{"compound": "LaNi2P2", "space_group": "I4/mmm, tetragonal", "system": "(103) surface", "method": "learned potential, on a structure that it relaxed and DFT didn't", "MLIP adsorption energy of CH3 at the MLIP-relaxed geometry, without DFT relaxation [eV]": 0.65}